Simulation summary

Formula & Symmetry & System & Functional & Remark & Lowest optical phonon frequency at Γ (imaginary shown as negative) [1/cm] \\
\hline
Co2AgAl2 & #166 & - & EAM (force field) & doubtful: it relaxed to a cell whose proportions differ from the given one's by over 8% & 52.82 \\
anatase TiO2 & - & - & PBEsol & - & 138.8 \\
CdSnO3 & #8 & - & MACE-MPA-0 (machine-learned potential) & - & 57.71 \\
TaNiAl2 & I4/mmm & - & PBE & - & 106.7 \\
ordered PbS0.5Se0.5 & - & 2D sheet & PET-OMat-S (machine-learned potential) & - & 32.36 \\
Hg2Zn4Se3Te3 & #156 & - & SevenNet-l3i5 (machine-learned potential) & - & 18.31 \\
AgSn & #194 & - & PBEsol & - & 84.14 \\
InGa3TeSe3 & #156 & at 6 GPa & r²SCAN+D4 & - & 31.00 \\